First-principles data

formula  symmetry  case  theory  remark  theoretical bandgap energy [eV]  measured
strontium orthosilicate  I4/mmm, no. 139  at the lattice parameters of Ca<sub>2</sub>SiO<sub>4</sub>  DFT (r2SCAN)  -  4.64  -
B1 indium nitride  -  uniaxial strain ε = +1% along [111]  LDA+SOC  -  0.00  unstrained InN (wurtzite, P63mc): band gap = 0.7 eV (298 K, approximate)
Sc3C2  P-3m1  -  WC  -  0.00  -
Rb4H4TeS3  P1  on the lattice of K4H4TeS3  hybrid DFT (HSE06)  -  2.15  -
zircon-type bismuth vanadate  -  -  hybrid DFT (HSE06)  -  3.73  -
Mg4SnSe2Te3  R3m  +2% biaxial strain in the (0001) plane, other dimensions held  HISS+SOC  -  0.53  -
ordered Hg<sub>0.4</sub>Mg<sub>0.6</sub>S<sub>0.6</sub>Te<sub>0.4</sub>  R3m, no. 160  -  hybrid DFT (HSE06)  -  0.33  -
CrTa<sub>2</sub>Ti  P4/mmm, no. 123  -  DFT-LDA  -  0.00  -
LaLi<sub>2</sub>AgP<sub>2</sub>  P-3m1, no. 164  uniaxial strain ε = -1.5% along [0001]  hybrid DFT (HSE06)  -  0.83  -
ZrScP<sub>2</sub>  R-3m, no. 166  -  DFT (PBEsol)  -  0.00  -
VCa<sub>3</sub>O<sub>4</sub>  Cmmm, no. 65  -  hybrid DFT (HSE06)  not the ground state  2.40  -
gallium(II) sulfide  C2/m, no. 12  -  rVV10  -  1.32  GaS (β): band gap = 2.5 eV (indirect)